Simulation summary

At the r2SCAN+rVV10 with HSE06 band edges level, the cubic lithium bromide (100)/tetragonal zirconia(100) interface shows a VBO (film − the substrate) of 0.22 eV and a CBO (film − the substrate) of 0.66 eV.
According to r2SCAN+rVV10 with HSE06 band edges, the tetragonal tin dioxide (100)/tetragonal AlInP$_2$(112) [zincblende (110)] interface has a VBO (film − the substrate) of -2.84 eV and a CBO (film − the substrate) of -2.18 eV.
According to r2SCAN+rVV10 with HSE06 band edges, P42/mnm GeO2(110) on P-4m2 AlInP2(100) [zincblende (110)] has a VBO (film − the substrate) of -2.30 eV and a CBO (film − the substrate) of -0.74 eV.
According to HSE06, the tetragonal silver aluminum sulfide (103)/tetragonal copper indium sulfide (103) interface (remark: not checked against measurements) has a VBO (film − the substrate) of -0.92 eV and a CBO (film − the substrate) of 1.08 eV.
According to r2SCAN+rVV10 with HSE06 band edges, F-43m ZnS(110) on Pmc21 AlInN2(100) [wurtzite (11-20)] has a VBO (film − the substrate) of 0.10 eV and a CBO (film − the substrate) of 0.99 eV.
At the r2SCAN+rVV10 with HSE06 band edges level, the tetragonal magnesium silicon arsenide (110)/rhombohedral RbPrSe$_2$(10-11) interface (remark: 4f levels left out) shows a VBO (film − the substrate) of 0.86 eV and a CBO (film − the substrate) of 0.10 eV.
At the r2SCAN+rVV10 with HSE06 band edges level, Fm-3m NiO(100) on F-43m InP(100) shows a VBO (film − the substrate) of -1.14 eV and a CBO (film − the substrate) of 2.11 eV.
According to r2SCAN+rVV10 with HSE06 band edges, P-3m1 SnSe2(0001) on R-3m KErS2(0001) (remark: 4f levels left out) has a VBO (film − the substrate) of -0.79 eV and a CBO (film − the substrate) of -2.72 eV.